Calculated properties

crystal & space group & system & theory & cell length a [Å] & unit-cell parameter c [Å] & mean dopant-site bond length (CN = 6) [Å] & volumetric strain based on volume per atom [%] \\
\hline
Sr$_2$IrZn & R3m, rhombohedral & La$_{\mathrm{Sr}}$ (site 1 of 2), 1 out of 14 & DFT-r2SCAN & 4.346 & 23.91 & 3.036 & -0.405 \\